[HSE06 hybrid DFT] ScHfN2 (P4/mmm): density of states N(E) averaged over approximately EF ± 0.4 eV = 0.186 states/eV per atom
[DFT (PBEsol)] Hf3SnSe6Te2, two-dimensional crystal: density of states N(E) averaged over approximately EF ± 0.4 eV = 0.205 states/eV per atom
[r2SCAN meta-GGA] WIr, thin film exposing the (110) face, approx. thickness 8 Å, Pt instead of the outermost Ir: work function φ = 4.62 eV
[r2SCAN meta-GGA] Ba4Al5 (P6_3/mmc), Cs dopant on a Ba site (CsBa) (10-fold site), site fraction 1/16 (remark: doubtful: the run may have ended in a false, metastable or unconverged electronic or spin state): total magnetic moment per cell = 0.124 μB
[HSE06 hybrid DFT] Cu2ZnSiS3Te (Cm), (010) face, film 7.5 angstroms in thickness: surface energy per unit area = 0.36 J/m^2
[DFT (PBEsol)] NaTiS2, thin film exposing the (11-20) face, approx. thickness 10 Å, K instead of the outermost Na: work function φ = 2.95 eV
[HSE06 hybrid DFT] Co2Ag2Cu3 (Cm) (remark: doubtful: the cells may be in different spin or electronic states, so their differences needn't come from the stated change): spin polarization P close to the Fermi level = -20.97 %, max. atomic spin moment ms = 2.227 μB
[r²SCAN+rVV10] LaScNiP2 (P6_3mc), (10-10) face, film 6.9 angstroms in thickness: density of states N(E) averaged over approximately EF ± 0.2 eV = 0.549 states/eV per atom
[r2SCAN meta-GGA] ScTlTe2 (R-3m), As substituting for Te, 1 in 14: a = 4.252 Å, c lattice constant = 23.83 Å, average bond length at the dopant site (3 nearest neighbors) = 2.721 Å, atomic volume change ΔΩ/Ω0 = -2.400 %
[rVV10] Zr2Sn3S3Se7 (Cm), two-dimensional crystal, 1 ML: density of states N(E) averaged over approximately EF ± 0.2 eV = 0.192 states/eV per atom
[r2SCAN meta-GGA] NbCo3 (R-3m): C33 = 488.3 GPa, C44 = 121.9 GPa, ν (Hill average) = 0.277, polycrystalline P-wave velocity = 6.783 km/s, polycrystalline transverse sound velocity = 3.766 km/s, Debye temperature derived from elastic moduli = 550.5 K
[r²SCAN+D3(BJ)] Nb3Br8 (P-3m1), two-dimensional crystal, 2-layer stack: mean nearest-neighbor separation = 2.627 Å, geometric thickness (center to center of the outermost atoms) = 10.62 Å, average spacing between adjacent layers = 6.567 Å
[r2SCAN meta-GGA] Tl4PbTe3 (I4/mcm), Br substituting for Te (8-fold site), 1 in 12: a = 8.896 Å, c lattice constant = 13.45 Å, average bond length at the dopant site (8 nearest neighbors) = 3.468 Å, atomic volume change ΔΩ/Ω0 = -0.360 %
[r2SCAN meta-GGA] PbO2 (Pnnm), S substituting for O, 1 in 16 (remark: doubtful: it includes the strain energy of another functional's geometry): substitutional energy = 2.42 eV
[HSE12s] Mg2ScZn (F-43m), neutral missing Sc atom (VSc), periodic cell with 32 atoms: density of states N(E) averaged over approximately EF ± 0.4 eV = 0.388 states/eV per atom
[rVV10] Zr2Sn3S7Se3 (Cm), two-dimensional crystal, 2-layer stack: calculated bandgap = 0.73 eV
[GAM] Ti2TaNbC4 (P4mm), (110) surface, 4.4 Å film: work function φ = 3.33 eV
[DFT (PBEsol)] SrRh2B2 (Fddd), C dopant on a B site (CB), site fraction 1/12: substitutional energy = 1.35 eV
[HSE06 hybrid DFT] Cs2BaCd2O4 (C2/m), (010) face, film 5.9 angstroms in thickness: surface energy per unit area = 0.40 J/m^2
[vdW-DF] Ti2AgAl3 (P3m1), neutral Al on the Ag site (AlAg), periodic cell with 24 atoms: density of states N(E) averaged over approximately EF ± 0.4 eV = 0.709 states/eV per atom
[SevenNet-l3i5 (machine-learned potential)] AuCoS2 (P6_3/mmc) (remark: without LO-TO splitting): top zone-centre optical mode = 451 1/cm
[WC] Zr3Zn3N (Fd-3m), Ti dopant on a Zr site (TiZr), site fraction 1/12: density of states N(E) averaged over approximately EF ± 0.4 eV = 0.670 states/eV per atom
[optB88-vdW] PdAg2 (Pnma), (001) face, film 9.1 angstroms in thickness: density of states N(E) averaged over approximately EF ± 0.2 eV = 0.347 states/eV per atom
[HSE06+D3(BJ)] HfTa2SnSe8 (P2/m), neutral Ta interstitial (Ta_i), 36-atom simulation cell, with respect to the elemental phases (remark: doubtful: it includes the strain energy of another functional's geometry): E_form = -0.37 eV